DFT results

## Ba2Si [Fm-3m], at 300 K
r²SCAN results
lattice thermal conductivity: 3.9 W/(m·K)
isotopically pure lattice thermal conductivity: 4.0 W/(m·K)
phonon thermal conductivity for a grain size of 100 nm: 2.5 W/(m·K)
thermal diffusivity α (lattice only): 4.1 mm²/s
constant-volume volumetric heat capacity ρc_v: 0.95 MJ/(m³ K)
heat-capacity-weighted relative anharmonic linewidth (% of phonon frequency): 3.7

## UB4O8 [C2/c, monoclinic]
r2SCAN+U and HSE06 results
ε_s: 12.4

## B20 RuSi
r²SCAN results
vibrational free energy at 50 K: 50 meV/atom
vibrational free energy at 100 K: 49 meV/atom
vibrational free energy at 200 K: 39 meV/atom
vibrational free energy at 298 K: 20 meV/atom
vibrational free energy at 600 K: -77 meV/atom
vibrational free energy at 1000 K: -264 meV/atom

## YBiO3 [R-3, rhombohedral]
r²SCAN results
highest phonon frequency ω_max: 612 cm^-1
highest long-wavelength LO phonon frequency ω_LO: 612 cm^-1
mean vibrational frequency: 271 cm^-1
first-moment Debye temperature: 519 K
largest gap in the phonon spectrum: 0 cm^-1
zero-point energy (ZPE): 50.3 meV/atom